First-principles data

At the PBEsol on HSE06 geometries level, a complex of Y at the Zr position and Y at the Zr position (YZr–YZr) in zircon-type ZrSiO4 (charge -1, spin 1/2, about Cs symmetry) shows a total spin population on the O atoms of 1.04 electrons, a total spin population on the Si atoms of -0.01 electrons, a total spin population on the Y atoms of -0.01 electrons and a total spin population on the Zr atoms of -0.01 electrons. According to PBEsol on HSE06 geometries, a complex of P at the Si position and Zr at the Si position (PSi–ZrSi) in α-quartz SiO2 (charge 0, spin 1/2, about C1 symmetry) (remark: this charge is never the stable one) has a total spin population on the O atoms of 0.44 electrons, a total spin population on the P atoms of 0.52 electrons, a total spin population on the Si atoms of 0.03 electrons and a total spin population on the Zr atoms of 0.00 electrons. According to HSE06, a complex of Sr at the Zr position and a vacancy on the O sublattice (SrZr–VO) in baddeleyite (ZrO2) (charge -1, spin 1/2, on the O site with 3 Zr at a mean 2.09 Å, about C1 symmetry) has a total spin population on the O atoms of 0.29 electrons, a total spin population on the Sr atoms of 0.15 electrons and a total spin population on the Zr atoms of 0.56 electrons. At the r2SCAN on HSE06 geometries level, Tc on Ti's site in rutile TiO2 [P42/mnm] (charge 0, spin 3/2, about D2h symmetry) shows a total spin population on the O atoms of 0.54 electrons, a total spin population on the Tc atoms of 2.23 electrons and a total spin population on the Ti atoms of 0.23 electrons.